The (210) surface of Hf2Ni2Pd (space group P4/mbm) (no spin) was studied in r2SCAN, where its work function equals 4.32 eV. Within PBE0, Pb8Ge7VF48 (space group No. 2) is found to have a density of 4.93 g/cm³ and an energy above competing phases of -1 meV/atom. Within the study of a defect (r²SCAN, against HSE06's band edges), a substitutional As impurity at the Si site (As_{Si}) in β-triboron silicide is found to have a defect's formation energy in mid-gap, under the growth that favours it of 0.74 eV. Sc4C5 (scandium carbide) (space group No. 55) was studied in r2SCAN, where its surface energy of the lowest termination of the easiest face equals 1.15 J/m² and its work function of the lowest termination of the easiest face equals 2.90 eV. Within r2SCAN, the (211) surface of Tm3CdN (thulium cadmium nitride) (space group No. 221) is found to have a surface energy of 1.57 J/m2. Within HSE06, BaHf(BO3)2 (space group R-3) is found to have a formation energy of -3.09 eV/atom. Mg7CdV8O16 (space group P-1) was studied in HSE06, where its net magnetic moment equals 0.00 μB/atom. Within PBEsol, the (0001) surface of Y5Sb3 (yttrium antimonide) (space group No. 193) is found to have a work function of 2.61 eV. Within r2SCAN, lithium metaniobate (LiNbO3) (space group No. 146) (no spin) is found to have a formation energy of -2.75 eV/atom. In experiments on LiNbO3 (hexagonal, R3c), the formation enthalpy is -1365.2 kJ/mol, or -2.8299 eV/atom (298 K). Within r2SCAN, Sr2Sn intermetallic (space group No. 62) (remark: no self-trapped carrier was found) is found to have a hole self-trapping energy of 0.00 eV. Na2ZnGeO4 (space group No. 7) was studied in the study of doping limits (r²SCAN, against HSE06's band edges), where its n-type doping limit below the conduction-band bottom equals -0.18 eV and its p-type doping limit above the valence-band top equals 1.56 eV. AgZr15O32 (silver zirconium oxide) (space group No. 1) was studied in r2SCAN, where its net magnetic moment equals 0.00 μB/atom. Within r2SCAN, ScGa2 intermetallic (space group No. 191) is found to have a shear modulus of 59 GPa and a Young's modulus of 146 GPa. Within r2SCAN, LaNb2O6 (lanthanum niobium oxide) (space group No. 12) is found to have a shear modulus of 61 GPa and a Young's modulus of 159 GPa. Within r2SCAN, ZrCr2Al20 intermetallic (space group No. 227) is found to have a bulk modulus of 100 GPa. A Cu interstitial defect (Cu_{i}) in Hg2CdTe2S (space group No. 36) was studied in the study of a defect (r²SCAN+rVV10, against HSE06's band edges), where its defect's formation energy in mid-gap, under the growth that favours it equals 0.42 eV and its interstitial's formation energy in mid-gap, from its element equals 0.42 eV. Within r2SCAN, BaHgO2 (barium mercury oxide) (space group No. 166) (remark: without LO-TO splitting) is found to have a highest zone-center phonon frequency of 643 cm-1. Within r²SCAN+U, CaCoTi(PO4)3 (space group No. 161) is found to have a formation energy of -2.64 eV/atom. The (001) surface of LaMgNi2 (space group Pmma) (no spin) was studied in PBEsol, where its work function equals 3.54 eV. Within r2SCAN, a neutral vacant N site (Va_{N}) in LaHfN2 (lanthanum hafnium nitride) (space group No. 166) (N-rich) is found to have a formation energy of 3.83 eV. SnTa2O6 (tin tantalum oxide) (space group No. 62) was studied in r2SCAN, where its net magnetic moment equals 0.00 μB/atom. Within r²SCAN+rVV10, Rb2Ti2Se5 (rubidium titanium selenide) (space group No. 12) is found to have a density of 3.89 g/cm³, an energy above competing phases of 100 meV/atom and a cohesive energy of 4.09 eV/atom. Within r2SCAN, Ca3Ti2O7 (space group Cmc21) is found to have a formation energy of -3.40 eV/atom. Measurements on Ca3Ti2O7 (Cmc21) find a formation enthalpy of -3950.5 kJ/mol (298 K). LiCu15Zn8Ge8S32 (space group P-4) was studied in r²SCANh, where its formation energy equals -0.63 eV/atom.